First-principles data

When the (100) surface of KAg2VO4 [I4/mcm] (against: CdTe) is calculated with r2SCAN+rVV10, the ionization energy (IE) calculated with a semilocal XC functional is 6.05 eV and the χ (semilocal DFT) is 3.94 eV.
When a (01-12) slab of MgNiF6 [R-3] is calculated with r2SCAN+rVV10, the ionization energy (IE) calculated with a semilocal XC functional is 10.23 eV and the χ (semilocal DFT) is 8.07 eV.
When a (100) slab of lutetium orthoaluminate perovskite (against: InP) is calculated with r²SCAN (remark: about 0.6 eV less on a face of like energy), the ionization energy (IE) calculated with a semilocal XC functional is 7.08 eV and the χ (semilocal DFT) is 0.33 eV.
We ran r2SCAN+rVV10 on a (001) slab of RbLiO [P4/nmm] and found that its ionization energy (IE) calculated with a semilocal XC functional is 1.34 eV and its χ (semilocal DFT) is -1.46 eV.